Simulation summary

At the r2SCAN+rVV10 level, a surface Al atom (bonded to 3 N, and to Cl of the adsorbate; 1.9 Å below the adsorbate-free surface's top heavy atom) beside reacted SiH2Cl2 (split into ClH2Si (on Al and F) and Cl (on Al)) on AlN(0001), with three F for every four top Al atoms (coverage 1.00 per nm²) (remark: the slab has an unscreened polarization field; other products may be lower) shows a minimum Al–N bond length of 1.85 Å, a max. Al-N bond distance of 1.87 Å and an Al–Cl(ads) bond length of 2.42 Å.

At the HSE06 level, zinc-site boron in ordered ZnSe0.25S0.75 (space group P-43m) (ordered alloy, chemical potentials referenced to the elemental phases) (remark: not checked against measurements) shows a formation energy (EF = Eg/2) of 2.21 eV, a ground-state defect charge for EF − EV = Eg/2 of 1 e and a formation energy (charge +1, Fermi level at VBM) of 0.69 eV.

According to PBEsol on HSE06 geometries, Si-site vanadium paired with the C vacancy in 4H-SiC (space group P6_3mc, #186) (4H polytype, charge +2, spin 1/2, on the hexagonal site of C and the quasi-cubic site of Si, about Cs symmetry, nucleus: Si with 3 C at 1.84 to 1.86 Å, 2.94 Å from the atom with the most spin) (remark: the isotropic part lacks core polarization) has an A_iso(²⁹Si) of 3.97 MHz and an A_dip(²⁹Si) (A∥ = A_iso + 2A_dip) of -2.67 MHz.

At the r2SCAN with a full core hole level, an O atom (neighbours Ga at 1.84 Å (which has 4 O), Zn at 1.88 Å (4 O), Zn at 1.90 Å (4 O)) in amorphous Ga-Zn oxide (Ga:Zn = 1:2) (defect-free, quenched sample 5, 1 eV broadening, energy scale calibrated to ZnO's measured peak) (remark: such values missed their lab check; a learned potential made the glass) shows an oxygen K-edge photoabsorption onset (defined by σ reaching 0.25 Mb) of 532.32 eV, a normalized first moment of the O K-edge XAS spectrum over 528–548 eV of 538.61 eV, an O K-edge XANES peak energy (peak 1 of 4) of 534.4 eV, an O K-edge absorption peak energy (2nd of 4 peaks) of 537.0 eV, an energy of the 3rd of 4 peaks in the O K-edge XAS spectrum of 539.9 eV and an O K-edge XAS peak position (4th of 4 peaks) of 546.4 eV.

At the PBEsol level, a single Ir adatom on monolayer WSe2 under 3% of biaxial tension (remark: the same calculation in r2SCAN+rVV10 missed its lab check on metal adatoms) shows an energy change on adsorbing an isolated atom on the surface (negative if bound) of -3.649 eV.

According to HSE06, Hg_Hf in monoclinic HfO2 (space group P2_1/c, #14) (charge -1, spin 1/2, about C1 symmetry, nucleus: O with 3 Hf at 2.14 to 2.21 Å and 1 Hg at 2.21 Å, 4.36 Å from the atom with the most spin) has a principal component of A(¹⁷O) with the smallest absolute value of -12.8 MHz, an intermediate-magnitude principal value of the ¹⁷O hyperfine tensor of -13.0 MHz, a principal component of A(¹⁷O) with the largest absolute value of -58.5 MHz and a core correction A1c to the ¹⁷O Fermi-contact hyperfine coupling of 12.8 MHz.

At the PBE0-D3(BJ)/SMD//B3LYP-D4 level, the wet chemical oxidation of the Ga-As bond in GaAs (cluster model GaCl2(H2O)-AsH2) by aqueous Br2 (3 additional explicit water molecules, 1 M etchant, stepwise oxidation) (remark: this method missed its lab check; the metal has fewer neighbors than in many solids, so may react far more easily than its film; the metal may hold too few waters; ωB97M-V's barriers on metals are below measured ones) shows a Gibbs free energy barrier at 25 °C (largest rise from the reactants or any preceding minimum) of 5.8 kJ mol⁻¹ and a log10 k (Eyring, per bond, k in s⁻¹, 25 °C, 1 M etchant) of 11.8.

At the RPBE level, a Si• dangling bond, back-bonded to O, O and Ge, near the SiO2/Ge(001) interface (1.1 Å into the amorphous SiO2 from interface 2, total charge 0, reaction: Si• + HF → Si-F + H) (remark: one path at one site in one model; not checked against measurements) shows a reaction energy for infinitely separated reactants and products of -0.11 eV.